Calculated properties

r²SCAN+D3(BJ) run on davemaoite (CaSiO3) in #221, Hf_Ca center, 1/8 substitution (remark: doubtful: the cell's symmetry or starting geometry may have kept it from a lower structure) finished: energy of substitution = 6.58 eV
PBEsol run on HfPdGe in #157, Ga_Ge center (next to 6 Hf and 3 Pd), 1/9 substitution finished: energy of substitution = 0.54 eV
PBEsol run on ordered Cd0.5Zn0.5S0.25Se0.75 in #38, Te_Se center (site 2 of 2), 1/12 substitution finished: energy of substitution = 0.61 eV
PET-OMat-S (machine-learned potential) run on CrSbS3 in #62, P_S center (next to 2 Cr and 1 Sb), 1/24 substitution finished: energy of substitution = 1.17 eV
vdW-DF run on Al2Ge2O7 in #11, Sb_Ge center (site 1 of 2), 1/8 substitution (remark: doubtful: it includes the strain energy of another functional's geometry) finished: energy of substitution = 2.59 eV
r2SCAN run on InGa3Sb4 in Pm, Si substituting for Ga (site 2 of 3), 1 in 12 (remark: doubtful) finished: energy of substitution = 1.36 eV
HSE06 run on β-MoSi2 in P6222, Mg substituting for Si, 1 in 18 (remark: doubtful: it includes the strain energy of another functional's geometry) finished: energy of substitution = 1.15 eV
r²SCAN+rVV10 run on Nb2MoRu in #225, Fe_Mo center, 1/8 substitution finished: energy of substitution = 0.58 eV
LDA run on ordered In0.375Ga0.25Al0.375As in #8, S_As center (site 4 of 8), 1/24 substitution (remark: doubtful: it includes the strain energy of another functional's geometry) finished: energy of substitution = -0.11 eV
r2SCAN run on YAg7Al5 in #5, Ga_Al center (next to 6 Ag and 4 Al), 1/10 substitution finished: energy of substitution = 0.11 eV
SevenNet-l3i5 (machine-learned potential) run on TiIr3O8 in #148, N_O center (next to 3 Ir), 1/16 substitution finished: energy of substitution = 2.62 eV
HSE06 run on TiSi4C5 in #44, Ge_C center (next to 4 Si), 1/25 substitution (remark: doubtful: the cell isn't fully relaxed) finished: energy of substitution = 3.40 eV
r2SCAN run on ordered In0.4Al0.6As0.6Sb0.4 in #44, Te_Sb center (next to 4 Al), 1/10 substitution (remark: doubtful) finished: energy of substitution = 0.31 eV
TM run on AgSnBi in #216, Ca_Ag center, 1/8 substitution (remark: doubtful: it includes the strain energy of another functional's geometry) finished: energy of substitution = -0.53 eV
r2SCAN run on half-Heusler TiPtGe in #216, Ta_Ge center, 1/8 substitution finished: energy of substitution = 3.43 eV
SevenNet-0 (machine-learned potential) run on Au2Zn3Sn2 in #194, In_Sn center, 1/12 substitution finished: energy of substitution = -0.18 eV
r²SCAN+rVV10 run on K2H6PbO6 in R-3, P substituting for O, 1 in 24 finished: energy of substitution = 5.23 eV
r²SCAN+SOC run on Ca2IrCuN in #123, Ru_Ir center, 1/6 substitution (remark: doubtful: it includes the strain energy of another functional's geometry) finished: energy of substitution = 0.61 eV
r²SCAN+D3(BJ)-ATM+SOC run on Cu2HgSiS4 in #31, Ge_Hg center, 1/4 substitution (remark: doubtful: it includes the strain energy of another functional's geometry) finished: energy of substitution = 0.71 eV
r²SCAN-L run on Ni3Sb in #223, Pb_Sb center, 1/8 substitution (remark: doubtful: it includes the strain energy of another functional's geometry) finished: energy of substitution = 1.28 eV
r2SCAN run on NiAl2O4 in #141, Mo_Al center, 1/8 substitution (remark: doubtful: the reference from which the result counts may be unsound) finished: energy of substitution = 2.73 eV
LDA run on Mg3NbIr4 in #123, Pb_Mg center (site 3 of 3), 1/12 substitution (remark: doubtful: it includes the strain energy of another functional's geometry) finished: energy of substitution = 1.55 eV
HSE06 run on Ga2Al4N5As in #8, S_N center (site 2 of 5), 1/10 substitution (remark: doubtful: it includes the strain energy of another functional's geometry) finished: energy of substitution = 1.12 eV
HSE06 run on LaIrNi2 in #160, Ag_Ir center, 1/8 substitution finished: energy of substitution = 1.30 eV
SevenNet-0 (machine-learned potential) run on GeSb2Te4 in R3m, Cd substituting for Sb (site 1 of 2), 1 in 8 (remark: doubtful: it includes the strain energy of another functional's geometry) finished: energy of substitution = -0.37 eV
r2SCAN run on EuPt2Si2 in #12, As_Si center, 1/12 substitution finished: energy of substitution = 0.31 eV
optB88-vdW run on monoclinic InVO4 in C2/m, Mn substituting for In (site 2 of 2), 1 in 4 (remark: doubtful: it includes the strain energy of another functional's geometry) finished: energy of substitution = 0.00 eV
N12 run on MgWRh2 in #123, Ta_W center, 1/8 substitution (remark: doubtful: it includes the strain energy of another functional's geometry) finished: energy of substitution = -0.84 eV
rVV10 run on HfSn3S8 in #6, Sb_Sn center (site 2 of 3), 1/6 substitution finished: energy of substitution = 0.54 eV
PBEsol run on Ti6GaSi in #187, Al_Si center, 1/6 substitution finished: energy of substitution = 0.92 eV
r2SCAN run on Ba2InReO6 in #225, Pb_In center, 1/4 substitution (remark: doubtful: it includes the strain energy of another functional's geometry) finished: energy of substitution = 2.17 eV
r²SCAN+rVV10+SOC run on Cs2InBiI6 in #148, Sb_Bi center, 1/4 substitution (remark: doubtful: it includes the strain energy of another functional's geometry) finished: energy of substitution = 0.30 eV